{"formula": "Si (silicon)", "sg": "Fd-3m, No. 227", "case": "interstitial O at the Frank partial of vacancy type, Burgers vector 1/3⟨111⟩, line along ⟨110⟩, fault plane (111), core structure: 5/7 ring, with every atom fourfold, one defect per 15.4 Å of line", "xc": "r2SCAN", "remark": "this method missed its lab check", "segregation energy to the dislocation with EF at VBM + 0.15 eV, sign chosen so that positive means attraction [eV]": 1.42, "segregation energy to the dislocation with EF at VBM + 0.54 eV, sign chosen so that positive means attraction [eV]": 1.42}
{"formula": "GaP (gallium phosphide)", "sg": "F-43m, No. 216", "case": "H interstitial at the P-core Lomer dislocation, Burgers vector 1/2⟨110⟩, line along ⟨110⟩, glide plane (001), core structure: 5/7 ring, one defect per 15.4 Å of line", "xc": "r2SCAN", "remark": "this method missed its lab check in Si; may be much too strong, as the cell's other dislocations add to the shear; includes the potential of a charged line, which depends on the cell; the crystal between the cell's cores is strongly sheared", "binding energy to the dislocation (positive = attractive) for a mid-gap Fermi level, charge state -1 at the core and +1 in the bulk [eV]": 1.30, "defect–dislocation interaction energy at defect charge q = +1, with attraction counted as positive [eV]": 0.47, "defect–dislocation interaction energy at defect charge q = -1, with attraction counted as positive [eV]": 1.51}
{"formula": "SiC (silicon carbide)", "sg": "P6_3mc, No. 186", "case": "O interstitial at the Si core of the vacancy-type Frank partial, 4H polytype, Burgers vector 1/4[0001], line along ⟨11-20⟩, fault plane (0001), lowest core structure found, one defect per 12.3 Å of line", "xc": "dielectric-dependent r2SCAN hybrid on r2SCAN geometries", "remark": "the same calculation in r2SCAN missed its lab check in Si; the clean core has a lower form, which was corrected for", "defect–dislocation interaction energy at defect charge q = 0, with attraction counted as positive [eV]": 5.80}
{"formula": "AlAs", "sg": "F-43m", "case": "interstitial Cu at the Al core of the 30° Shockley partial, Burgers vector 1/6⟨112⟩, line along ⟨110⟩, glide plane (111), core structure: glide set, with its core atoms paired along the line, one defect per 16.1 Å of line", "xc": "HSE06 on r2SCAN geometries", "remark": "the same calculation in r2SCAN missed its lab check in Si; includes the potential of a charged line, which depends on the cell", "defect–dislocation interaction energy at defect charge q = +1, with attraction counted as positive [eV]": 0.44}